compound, system, method, remark, result
β-gallia, "(Al_Ga–Zr_Ga) defect complex, charge +1, on the Ga site with 6 O at 1.94 to 2.07 Å, atom: Al with 6 O at 1.86 to 2.03 Å, part of the defect", r2SCAN ΔSCF, "such values missed their lab check, which had only other elements", core-level Al 2p binding-energy shift (relative to Al on Ga's site at charge 0) 0.45 eV; initial-state part of the Al 2p shift (relative to Al on Ga's site at charge 0) 0.46 eV; final-state (screening) part of the Al 2p shift (relative to Al on Ga's site at charge 0) -0.01 eV
Cu substituting for Ni at the (111) twin boundary in MnP-type NiSi, 0.88 solute atoms per nm², PBEsol + Landauer transport, the same calculation in r2SCAN missed its lab check on pure metals' clean boundaries; may not be converged, specific resistance added to the clean boundary's -0.020 fΩ m²; specific resistance 1.45 fΩ m²; mean electron reflection probability 47.4 %; Landauer conductance per area 0.3266 ×10¹⁵ S/m²